First-principles data

Within PBEsol0, HP3-SiS2 (under biaxial strain of +0.75% in the (001) plane) is found to have a theoretical band gap of 4.46 eV. Within WC, Ti3TaSi4 (Pm) is found to have a density of states within about 0.2 eV of the Fermi level of 0.479 states/eV per atom. Rh2BaP2 (I4/mmm) was studied in GGA-PBEsol, where its volume equals 19.3 Å³ per atom. Sn3Cu2Au (Cm) was studied in r²SCAN, where its density of states within about 0.4 eV of the Fermi level equals 0.344 states/eV per atom. Within DFT-LDA, ordered Sc0.5In0.5N (P4/mmm) (remark: doubtful) is found to have a hole mass (harmonic mean over directions) of 0.516 m_e. Within GGA-PBE, rhombohedral Bi (R-3m) (under 6 GPa pressure) is found to have a Drude plasma energy (along c) of 2.146 eV. Within GGA-PBE, SnGeSi (Imm2) (under biaxial strain of +1.6% in the (100) plane) is found to have a volume of 27.1 Å³ per atom. Within HSE, rhombohedral TiBaO3 (R3m) (under biaxial strain of +0.8% in the (10-10) plane) is found to have a theoretical smallest direct gap of 4.612 eV. In the lab, unstrained TiBaO3 (P4mm) shows a smallest direct gap of 3.05 eV (298 K, optical absorption).